DFT results

Calculations on adsorbed atomic N on the (0001) surface of Ru [P63/mmc] (unreconstructed, with the A step (close-packed, with a square microfacet), on the vicinal (01-19) surface with terraces 10.5 Å wide on average, between A and B steps in turn, one N per 8.1 Å of step, with N at the step, in an fcc hollow, bonded to 2 Ru of the terrace and 1 Ru of the step's foot) with DFT-PBEsol (remark: not checked against measurements; on a coarse k-mesh; may be a saddle) yield a site energy referenced to the most favourable position at the step of 0.99 eV.